First-principles data

r2SCAN predicts that aluminum in an interstitial position (Alᵢ) in Ta₅N₆ (space group P6₃/mcm) (remark: not checked against measurements; the ideal crystal is unstable in this method) has an impurity formation energy of Al with μ_Al = E_bulk(Al) of 0.84 eV.
optB86b-vdW on r2SCAN geometries predicts that Co on N's site in ZrN (space group Fm-3m) (rich limits set by the pure elements or spontaneous vacancies, ignoring other compounds) (remark: not checked against measurements) has a solution energy of Co under Zr-rich conditions, relative to bulk Co of 1.66 eV and a solution energy of Co under N-rich conditions, relative to bulk Co of 4.48 eV.
PBE0-D3(BJ) on r2SCAN+rVV10 geometries predicts that one CH4 molecule in BPSG with an atomic ratio B:P:Si = 3:2:14 (modeled as Si₂₈B₆P₄O₇₅) (site of lowest insertion energy in one supercell, nearest atom of the unperturbed glass 2.88 Å from its center, tightest contact H–O 2.61 Å) (remark: not checked against measurements; the glass is a bond-switching model) has an incorporation energy relative to the isolated gas species (negative if bound) of -0.21 eV.
rev-vdW-DF2 on r2SCAN+rVV10 geometries predicts that one H2O molecule in amorphous phase of Sc₂O₃ (site of lowest insertion energy in one supercell, nearest atom of the unperturbed glass 2.3 Å from its center, tightest contact H–O 1.46 Å) (remark: not checked against measurements; a learned potential made the glass; for the intact gas, which may also react with the glass) has an incorporation energy relative to the isolated gas species (negative if bound) of -0.54 eV.